DFT results

## TaCo2B4 (Immm)
PBEsol results
a: 3.021 Å
lattice parameter b: 3.105 Å
cell parameter along the c axis: 12.36 Å

## Ba2Ag6As5 (I4/mmm), (101) surface, 8.9 Å film
BEEF-vdW results
remark: doubtful: it includes the strain energy of another functional's geometry
surface energy per unit area: 0.6 J m-2

## In₃BiSe₆ (P2₁/m)
LDA results
remark: doubtful: it includes the strain energy of another functional's geometry
ΔEf: -0.4 eV atom⁻¹

## CoSn2 (I4/mcm), (100) surface, 9.4 Å film
LDA results
workfunction: 4.5 eV

## Ti3MoAl2 (P-3m1), neutral Ti-on-Mo antisite, 54-atom cell, from the pure elements
BEEF-vdW results
remark: doubtful: it includes the strain energy of another functional's geometry
formation energy E_f: 0.8 eV

## Al₂PdTi₃(100) surface (Cmmm), thickness t = 9.5 Å
LDA results
density of states within about 0.2 eV of the Fermi energy: 1.323 states/eV per atom

## La2Pt3NiSi4 (C222), Ge substituting for Si (site 2 of 3), 1 in 12
PBEsol results
density of states within about 0.4 eV of the Fermi energy: 0.547 states/eV per atom

## Au₅Sc (P-62m)
PBEsol results
density of states within about 0.2 eV of the Fermi energy: 0.499 states/eV per atom
isotropic shear modulus μ (Hill approximation): 38.31 GPa
Hill-averaged Young's modulus: 106.1 GPa
C11: 219.0 GPa
C12: 144.5 GPa
C13: 109.4 GPa

## FeTa₂K₃O₉ (P-3m1)
GAM results
maximum spin magnetic moment on a single atom: 2.501 μ_B

## Al₂Cu₂STe₃ (C2)
LDA results
calculated max. energy gap near EF: 0.943 eV
calculated highest occupied to lowest unoccupied eigenvalue gap: 0.943 eV

## TaHf (Pm-3m)
PBEsol results
cell volume per atom: 19 Å^3/atom

## PtSSe (R-3m), two-dimensional (2D) nanosheet, layer count 2
HSE06+D3 results
nearest-neighbor distance averaged over all atoms: 2.422 Å
thickness t measured between outermost atomic centres: 8.337 Å
avg. interlayer spacing: 5.838 Å

## Ta₄SeS (Imma)
r2SCAN+D3(BJ) results
density of states within about 0.4 eV of the Fermi energy: 0.528 states/eV per atom
enthalpy of mixing ΔH_mix from the P4/nmm end members Ta₂Se and Ta₂S: 5.510 meV/atom

## Au₃Pd₈, (100) thin film, t_film ≈ 8 Å, surface ∥ parent {510}_cubic
r²SCAN results
workfunction: 5.0 eV

## BaSbO₂Cl(100) surface (Cmcm), thickness t = 8.7 Å
sX-LDA results
ionization potential: 6.4 eV

## strontium dithionate (R3), two-dimensional (2D) nanosheet, thickness 1 layer
rVV10 results
conduction band minimum below the vacuum level: 2.8 eV